Compound	Space group	Case	Theory	Remark	Result	experiment
tetragonal Co14FeGe	P4/mmm	neutral O interstitial (O_i), cell size N_atoms = 32	DFT-PBEsol	-	largest shift of a host atom 0.316 Å	-
cubic Cu4PtPd3	Im-3m	-	r2SCAN+SOC	doubtful: the average over energy may be far from the value at the Fermi level itself, and can even change the other way	density of states within about 0.4 eV of the Fermi level 1.008 states/eV per atom	-
trigonal MoW3S2Se4Te2	P3m1	As on the Se site (AsSe) (site 3 of 4), 1/12 substitution	HSE06+D3(BJ)	doubtful: it includes the strain energy of another functional's geometry	substitution energy 1.55 eV	-
ZrTi2NiSi4	Pm	W substituting for Ti (4-fold site), 25% W	MGGAC	-	density of states within about 0.4 eV of the Fermi level 0.475 states/eV per atom	-
monoclinic AlGa3As2Sb2	Pm	neutral As on the Sb site (AsSb) (next to 4 Ga), cell size N_atoms = 32	GW (G₀W₀@r2SCAN)	-	calculated widest gap near the Fermi level 0.557 eV; calculated gap between filled and empty levels 0.557 eV	-
orthorhombic NbTi2Ge6	C222	-	PET-OMAD-S (machine-learned potential)	-	bulk modulus 127 GPa	-
CrTe3Se8	P-3m1	-	rev-vdW-DF2	-	magnetic moment 0.17 μB per atom	-
Ta2PtAl3	P63/mmc	(10-10) surface, 13.4 Å film	DFT-PBEsol	-	density of states within about 0.2 eV of the Fermi level 0.512 states/eV per atom	-
orthorhombic ZnZr2N (100) surface	Cmcm	4.9 Å thick	r2SCAN+SOC	-	surface energy 2.12 J/m²	-
orthorhombic copper zinc tin sulphide	Pmn2_1	Cd on the Zn site (CdZn), 1/4 substitution	DFT-r2SCAN	-	substitution energy 0.41 eV	-
orthorhombic Rh6Zr5Sc (010) surface	Cmmm	13.8 Å thick	DFT-HSE06	-	density of states within about 0.2 eV of the Fermi level 0.470 states/eV per atom	-
A-type yttrium sesquioxide (10-11) surface	-	5.5 Å thick	r2SCAN+D3(BJ)	-	surface energy 1.91 J/m²	Y2O3 (cubic, Ia-3): mean surface energy = 1.66 J/m² (surface enthalpy)
orthorhombic Cs2Te3	Immm	-	DFT-r2SCAN	-	hole mass (harmonic mean over directions) 1.409 m_e	-
tetragonal Ga3ZnPt4La2	P-4m2	neutral vacancy on the Pt sublattice (VPt) (site 3 of 3), 30-atom cell, μi = μi(pure element)	DFT-r2SCAN	-	formation energy 2.40 eV	-
hexagonal Rh3Ir3Mo2	P-6m2	Pt on the Ir site (PtIr), 1/9 substitution	rMS-RPBEl	doubtful: it includes the strain energy of another functional's geometry	substitution energy 0.15 eV	-
RhGeTe	Pbca	Bi substituting for Te, 1 in 8	AM05+SOC	doubtful: it includes the strain energy of another functional's geometry	substitution energy 0.99 eV	-
Ti4NiAl7	Immm	-	DFT-r2SCAN	-	volume 15.2 Å³ per atom	-
tetragonal CaB2C2	I4/mcm	-	DFT-HSE06	-	calculated band gap 1.01 eV	-
monoclinic BiPbO2F	P2_1/m	In on the Pb site (InPb), 1/6 substitution	DFT (LDA)	-	net spin moment of the cell 1 μB; largest spin moment on one atom 0.462 μB	-
cubic Ti3Te (111) surface	Pm-3m	9.4 Å thick	DFT (LDA)	-	density of states within about 0.2 eV of the Fermi level 1.228 states/eV per atom	-
orthorhombic WNbTaSi6	Fmm2	-	DFT-r2SCAN	-	formation energy -0.37 eV per atom	-
monoclinic MoW2	C2/m	Ta on the W site (TaW) (next to 6 Mo and 2 W), 1/16 substitution	DFT-PBEsol	-	substitution energy -0.54 eV	-
Ba2Au4Sn3Sb	C222	In substituting for Au (site 1 of 3), 1 in 12	DFT-HSE06	-	density of states within about 0.4 eV of the Fermi level 0.334 states/eV per atom	-
tetragonal PdUSb2	P4/nmm	Si on the Sb site (SiSb) (4-fold site), 1/16 substitution	DFT-PBEsol	-	lattice constant a 4.291 Å; lattice constant c 9.398 Å; mean distance from the doped site to its 4 nearest neighbours 2.522 Å; change in volume per atom -0.964 %	-